Task: estimate the HSE06 result for monoclinic MnFe₃(PO₄)₄ in Pc.
Answer: computed Eg 3.39 eV